Simulation summary

YRhAl5 (space group P4/mmm) by HSE (remark: doubtful: it includes the strain energy of another functional's geometry) → E_form -0.74 eV/atom
GaAlNP (space group Pmn21) by r²SCAN → cell volume per atom 15.2 Å3/atom
YSc2S3 (space group P-3m1) by PET-OMat-S (machine-learned potential) → lowest zone-centre optic mode frequency (negative when imaginary) 123.9 1/cm
AgAl2O3I (space group Cm) by r²SCAN → cell volume per atom 16.0 Å3/atom